First-principles data

According to r²SCAN molecular dynamics, the recoil ejection of MoH from the surface of initially bare Mo(110), then modified (added H: 14.3 per nm²) (kick along the outward normal to the group MoH as a whole with ligands that it shared with its neighbours, which has 10 Mo-Mo, 2 Mo-H and 2 H-Mo bonds to the surface and whose Mo lies 1.08 Å below the highest atom, 0.84 nm² cell at 0 K, one trajectory after a recoil of 8.426 eV, the departing fragment being the kicked atoms with any ligands that hung on them, less any that have broken away) has a kinetic energy of the departing fragment along the normal (at 13.99 fs) of 7.14 eV, a kinetic energy of the departing fragment along the normal (at 27.19 fs) of 5.75 eV, a kinetic energy of the departing fragment along the normal (at 42 fs) of 4.78 eV, a kinetic energy of the departing fragment along the normal (at 60.69 fs) of 3.40 eV, a kinetic energy of the departing fragment along the normal (at 80.46 fs) of 2.23 eV and a kinetic energy of the departing fragment along the normal (at 109.06 fs) of 1.34 eV.

At the r²SCAN molecular dynamics level, the recoil ejection of Br from the surface of initially clean Al(110) with 17.8 Br atoms added per nm² (kick along the outward normal to the Br atom, which has 1 Br-Al bond to the surface and is outermost, 0.90 nm² cell at 0 K, one trajectory after a recoil of 5.424 eV, the departing fragment being the kicked atoms with any ligands that hung on them, less any that have broken away) shows a kinetic energy of the departing fragment along the normal (at 168.86 fs) of 1.23 eV, a kinetic energy of the departing fragment along the normal (at 200.03 fs) of 0.49 eV, a kinetic energy of the departing fragment along the normal (at 261.52 fs) of 1.07 eV and a kinetic energy of the departing fragment along the normal (at 292.68 fs) of 0.71 eV.